Computed values

We ran transition-state theory on r²SCAN+rVV10 on the reaction Hf-O + H2 → Hf-H + H-O of one molecule with one Hf-O bond in amorphous Hf2Si2O5N2 (at one 2.11 Å bond picked as typical, with the attacked Hf bonded to 4 O and 2 N, and the leaving O to 1 Si and 2 Hf at angles of 97° and 100° to the bond) (remark: not checked against measurements; a learned potential made the glass; other bonds change too; the search is unsure in glasses with a metal; no tunnelling or back reaction) and found that its log₁₀ of the pseudo-first-order rate constant per bond in s⁻¹, in equilibrium with gas at 1 bar and 400 °C is -13.6 and its log₁₀ of the pseudo-first-order rate constant per bond in s⁻¹, in equilibrium with gas at 1 bar and 900 °C is -5.2.

When the reaction Al-O + NH3 → Al-NH2 + H-O of one molecule with one Al-O bond in Al3O3N with an amorphous structure (one representative 1.77 Å bond, attacked Al coordinated by 3 O and 1 N, leaving O by 3 Al at 112° and 114° to that bond) is calculated with transition-state theory on r²SCAN+rVV10 (remark: not checked against measurements; a learned potential made the glass; other bonds change too; may be several orders of magnitude too high; the search is unsure in glasses with a metal; the attacked bond doesn't fully break; a higher saddle may lie on the way; no tunnelling or back reaction), the log₁₀ of the pseudo-first-order rate constant per bond in s⁻¹, in equilibrium with gas at 1 bar and 25 °C is -51.3.

We ran transition-state theory on r²SCAN+rVV10 on the reaction Hf-O + NH3 → Hf-NH2 + H-O of one molecule with one Hf-O bond in La2Hf2O7 with an amorphous structure (reaction at Hf in 6-fold O coordination, cleaving a representative 2.02 Å bond to O that is linked to 2 Hf and 1 La at 104° and 138° to the cleaved bond) (remark: not checked against measurements; a learned potential made the glass; other bonds change too; the search is unsure in glasses with a metal; the attacked bond doesn't fully break; no tunnelling or back reaction) and found that its log₁₀ of the pseudo-first-order rate constant per bond in s⁻¹, in equilibrium with gas at 1 bar and 400 °C is -11.9 and its log₁₀ of the pseudo-first-order rate constant per bond in s⁻¹, in equilibrium with gas at 1 bar and 900 °C is -4.8.

We ran transition-state theory on r²SCAN+rVV10 on the reaction Ge-Se + NH3 → Ge-NH2 + H-Se of one molecule with one Ge-Se bond in GeSe with an amorphous structure (one bond chosen as representative, 2.4 Å long, coordination 4 Se at the attacked Ge and 2 Ge at the leaving Se, angle at that Se 98°) (remark: not checked against measurements; a learned potential made the glass; other bonds change too; may be several orders of magnitude too high; a higher saddle may lie on the way; no tunnelling or back reaction) and found that its log₁₀ of the pseudo-first-order rate constant per bond in s⁻¹, in equilibrium with gas at 1 bar and 25 °C is -21.4.

When the reaction Si-O + HF → Si-F + H-O of one molecule with one Si-O bond in Na2Si2O5 with an amorphous structure (attack on Si with 4 O ligands, at one bond of length 1.57 Å selected for a low TS, leaving O attached to 1 Si and 3 Na at 94°, 99° and 127° relative to the bond) is calculated with transition-state theory on r²SCAN+rVV10 (remark: not checked against measurements; a learned potential made the glass; other bonds change too; may be several orders of magnitude too high; the search is unsure in glasses with a metal; rough, as the saddle's unstable mode wasn't resolved; the attacked bond doesn't fully break; a higher saddle may lie on the way; no tunnelling or back reaction), the log₁₀ of the pseudo-first-order rate constant per bond in s⁻¹, in equilibrium with gas at 1 bar and 25 °C is 11.1.